DFT results

At the r²SCAN molecular dynamics level, the recoil ejection of Cl from the surface of amorphous HfO2 with 6.7 OH per nm², then modified (OH replaced by Cl: 0.8 per nm²) (kick along the outward normal to the Cl atom, which has 1 Cl-Hf bond to the surface and is outermost, 1.19 nm² cell at 0 K, one trajectory after a recoil of 6.414 eV) (remark: the fragment may still share charge with the slab where its flight was stopped; a learned potential made the glass) shows an increase in potential energy at t = 8.8 fs of 0.56 eV, an increase in potential energy at t = 17.8 fs of 1.36 eV, an increase in potential energy at t = 28.3 fs of 2.14 eV, an increase in potential energy at t = 38.8 fs of 2.77 eV and an increase in potential energy at t = 50.8 fs of 3.30 eV.
According to r²SCAN molecular dynamics, the recoil ejection of Br from the surface of clean Si(100)-p(2×2) buckled-dimer surface after addition of 6.8 Br atoms per nm² (single trajectory, topmost Br bonded to 1 surface Si atom and given 4.868 eV of kinetic energy along the outward normal, 1.18 nm² supercell, T = 0 K) has an increase in potential energy at t = 16.15 fs of 0.81 eV, an increase in potential energy at t = 34.85 fs of 1.81 eV, an increase in potential energy at t = 53.53 fs of 2.69 eV, an increase in potential energy at t = 81.35 fs of 3.60 eV and an increase in potential energy at t = 121.1 fs of 3.84 eV.
According to r²SCAN molecular dynamics, the recoil ejection of CuF from the surface of initially bare Cu(111), then modified (added F: 4.6 per nm²) (kick along the outward normal to the group CuF as a whole with ligands that it shared with its neighbours, which has 9 Cu-Cu and 2 F-Cu bonds to the surface and whose Cu lies 1.45 Å below the highest atom, 0.66 nm² cell at 0 K, one trajectory after a recoil of 5.387 eV) (remark: may be off, as the trajectory didn't conserve energy well) has an increase in potential energy at t = 15.4 fs of 0.64 eV, an increase in potential energy at t = 30.9 fs of 1.24 eV, an increase in potential energy at t = 50.48 fs of 2.28 eV, an increase in potential energy at t = 70.04 fs of 3.13 eV, an increase in potential energy at t = 92.92 fs of 3.76 eV and an increase in potential energy at t = 122.34 fs of 4.29 eV.
At the r²SCAN molecular dynamics level, one impact of a neutral 6.8 eV Xe atom on pristine platinum (111) surface (target at 0 K, bombarded at 30° to the normal, line of incidence 1.73 and 1.21 Å from two Pt atoms in the top surface plane, depth zero at the highest host atom, negative on the vacuum side) (remark: one trajectory, not a mean) shows an increase in potential energy at t = 383.4 fs of 1.12 eV.
At the r²SCAN molecular dynamics level, the recoil ejection of O from the surface of bare α-quartz SiO2(0001), closed by siloxane bridges (kick 50° from the outward normal at a random open azimuth to the O atom, which has 2 O-Si bonds to the surface and is outermost, 1.44 nm² cell at 0 K, one trajectory after a recoil of 12.07 eV) shows an increase in potential energy at t = 6.94 fs of 2.60 eV, an increase in potential energy at t = 17.83 fs of 8.25 eV, an increase in potential energy at t = 35.72 fs of 9.76 eV, an increase in potential energy at t = 53.55 fs of 9.58 eV and an increase in potential energy at t = 71.55 fs of 9.80 eV.
At the r²SCAN molecular dynamics level, one impact of a neutral 25 eV Ar atom on restructured a-Si$_{3}$N$_{4}$ with NH$_{2}$ and NH (incident along the normal, aimed at a point 0.1 Å from the middle of the widest gap between the top atoms, on a line that passes 1.87 Å from H 2.1 Å below the top and 0.54 Å from N 3.1 Å below the top, slab at 0 K, depths below the host's highest atom, negative above it) (remark: the total energy wasn't well conserved; one trajectory, not a mean; a learned potential made the glass) shows an increase in potential energy at t = 40.5 fs of 12.09 eV, an increase in potential energy at t = 56.4 fs of 16.59 eV, an increase in potential energy at t = 134.4 fs of 11.62 eV, an increase in potential energy at t = 194.3 fs of 9.20 eV, an increase in potential energy at t = 239.2 fs of 7.95 eV and an increase in potential energy at t = 298.7 fs of 6.44 eV.
At the r²SCAN molecular dynamics level, one impact of a neutral 25 eV He atom on pristine tungsten (100) surface (incident along the normal, on a line that passes 0.35 Å from W 1.5 Å below the top and 1.87 Å from W 3.1 Å below the top, slab at 0 K, depths below the host's highest atom, negative above it) (remark: one trajectory, not a mean) shows an increase in potential energy at t = 11.1 fs of 21.66 eV, an increase in potential energy at t = 13.3 fs of 6.50 eV, an increase in potential energy at t = 18.5 fs of 4.00 eV, an increase in potential energy at t = 22.6 fs of 0.79 eV, an increase in potential energy at t = 26.5 fs of 0.49 eV and an increase in potential energy at t = 30.5 fs of 0.59 eV.
At the r²SCAN molecular dynamics level, the recoil ejection of C from the surface of bare WC(0001), ending in W (kick along the outward normal to the C atom, which has 6 C-W bonds to the surface and lies 1.35 Å below the highest atom, 0.88 nm² cell at 0 K, one trajectory after a recoil of 12.58 eV) shows an increase in potential energy at t = 33.83 fs of 7.65 eV, an increase in potential energy at t = 40.21 fs of 9.00 eV, an increase in potential energy at t = 49.88 fs of 10.19 eV, an increase in potential energy at t = 62.4 fs of 11.02 eV and an increase in potential energy at t = 74.99 fs of 11.42 eV.
According to r²SCAN molecular dynamics, one impact of a neutral 56 eV Ar atom on (0001) face of graphite (0° off normal, aimed 0.1 Å from the center of the most open top-layer hollow, initial line of flight 1.32 and 1.36 Å from two top C atoms, T$_{sub}$ = 0 K, depth w.r.t. the uppermost host atom (+ below, − above)) (remark: the total energy wasn't well conserved; one trajectory, not a mean) has an increase in potential energy at t = 0.8 fs of -0.02 eV, an increase in potential energy at t = 4.7 fs of 0.46 eV, an increase in potential energy at t = 8.7 fs of 3.86 eV, an increase in potential energy at t = 13 fs of 16.23 eV, an increase in potential energy at t = 15 fs of 23.05 eV and an increase in potential energy at t = 20 fs of 31.58 eV.
According to r²SCAN molecular dynamics, the recoil ejection of AlF from the surface of fluorinated α-Al2O3(0001), with 5.1 terminal F and 5.1 bridging F per nm² (kick along the outward normal to the group AlF as a whole, which has 2 Al-O and 1 Al-F bonds to the surface and whose Al lies 1.61 Å below the highest atom, 1.37 nm² cell at 0 K, one trajectory after a recoil of 14.15 eV) has an increase in potential energy at t = 7.04 fs of 1.80 eV, an increase in potential energy at t = 14.48 fs of 4.87 eV, an increase in potential energy at t = 23.37 fs of 7.97 eV, an increase in potential energy at t = 37.62 fs of 9.89 eV, an increase in potential energy at t = 50.63 fs of 10.59 eV and an increase in potential energy at t = 66.79 fs of 11.05 eV.
According to r²SCAN molecular dynamics, one impact of a neutral 25 eV Cl atom on pristine molybdenum (110) surface (incident at 90° to the surface plane, undeflected path 0.87 and 0.84 Å from Mo atoms at the top and 2.1 Å below it, respectively, target temperature 0 K, depth increasing inward from the highest host atom) (remark: one trajectory, not a mean) has an increase in potential energy at t = 0.7 fs of -2.13 eV, an increase in potential energy at t = 5.9 fs of -3.19 eV, an increase in potential energy at t = 10.9 fs of -3.83 eV, an increase in potential energy at t = 16.1 fs of 1.45 eV, an increase in potential energy at t = 20.6 fs of 11.38 eV and an increase in potential energy at t = 24.3 fs of 5.34 eV.
At the r²SCAN molecular dynamics level, the recoil ejection of O from the surface of (0001) surface of ruthenium, initially bare, with 4.0 oxygen atoms added per square nanometer (6.472 eV O recoil perpendicular to and away from the surface, outermost site, 3 O–Ru surface bonds, cell area 0.76 nm², 0 K, one run) shows an increase in potential energy at t = 6.33 fs of 1.49 eV, an increase in potential energy at t = 14.24 fs of 3.90 eV, an increase in potential energy at t = 25.95 fs of 5.30 eV, an increase in potential energy at t = 40.03 fs of 5.76 eV and an increase in potential energy at t = 64.03 fs of 5.88 eV.
At the r²SCAN molecular dynamics level, the recoil ejection of Al from the surface of bare Al(110) (kick along the outward normal to the Al atom, which has 7 Al-Al bonds to the surface and is outermost, 0.90 nm² cell at 0 K, one trajectory after a recoil of 4.102 eV) shows an increase in potential energy at t = 9.73 fs of 0.36 eV, an increase in potential energy at t = 20.57 fs of 0.98 eV, an increase in potential energy at t = 30.44 fs of 1.43 eV, an increase in potential energy at t = 43.45 fs of 1.94 eV, an increase in potential energy at t = 58.16 fs of 2.46 eV and an increase in potential energy at t = 72.36 fs of 2.88 eV.
According to r²SCAN molecular dynamics, one impact of a neutral 25 eV Ar atom on clean Ge(100)-p(2×2) with buckled dimers (incident along the normal, on a line that passes 0.78 Å from Ge 3.0 Å below the top and 1.28 Å from Ge 4.4 Å below the top, slab at 0 K, depths below the host's highest atom, negative above it) (remark: one trajectory, not a mean) has an increase in potential energy at t = 39.1 fs of 12.82 eV, an increase in potential energy at t = 40.9 fs of 13.43 eV, an increase in potential energy at t = 58.5 fs of 9.54 eV, an increase in potential energy at t = 102.2 fs of 10.28 eV, an increase in potential energy at t = 138.3 fs of 12.35 eV and an increase in potential energy at t = 161.5 fs of 13.72 eV.
According to r²SCAN molecular dynamics, the recoil ejection of N from the surface of (10-10) face of AlN with no adsorbed species (one trajectory with 12.51 eV imparted along the outward normal to N lying 0.84 Å below the uppermost atom and held to the surface by 4 N-Al bonds, 0.93 nm² surface cell at 0 K) has an increase in potential energy at t = 43.17 fs of 9.93 eV, an increase in potential energy at t = 56.76 fs of 10.85 eV and an increase in potential energy at t = 72.92 fs of 11.25 eV.
According to r²SCAN molecular dynamics, the recoil ejection of GeCl from the surface of Cl/Si$_{0.5}$Ge$_{0.5}$(100)-(2×1) at a coverage of 1 Cl per dimer atom (kick along the outward normal to the group GeCl as a whole, which has 1 Ge-Ge and 2 Ge-Si bonds to the surface and whose Ge lies 2.07 Å below the highest atom, 1.22 nm² cell at 0 K, one trajectory after a recoil of 7.664 eV) has an increase in potential energy at t = 156.27 fs of 5.57 eV and an increase in potential energy at t = 192.04 fs of 5.77 eV.
According to r²SCAN molecular dynamics, the recoil ejection of Se from the surface of 1L-WSe$_{2}$ (kick 25° from the outward normal at a random open azimuth to the Se atom, which has 3 Se-W bonds to the surface and is outermost, 1.51 nm² cell at 0 K, one trajectory after a recoil of 6.472 eV) has an increase in potential energy at t = 244.56 fs of 5.58 eV.
According to r²SCAN molecular dynamics, the recoil ejection of Al from the surface of (110) face of NiAl with no adsorbed species (kick along the outward normal to the Al atom, which has 6 Al-Ni and 4 Al-Al bonds to the surface and is outermost, 0.92 nm² cell at 0 K, one trajectory after a recoil of 6.623 eV) has an increase in potential energy at t = 7.91 fs of 0.44 eV, an increase in potential energy at t = 16.28 fs of 1.39 eV, an increase in potential energy at t = 23.92 fs of 2.33 eV, an increase in potential energy at t = 34.25 fs of 3.35 eV, an increase in potential energy at t = 46.12 fs of 4.16 eV and an increase in potential energy at t = 57.36 fs of 4.72 eV.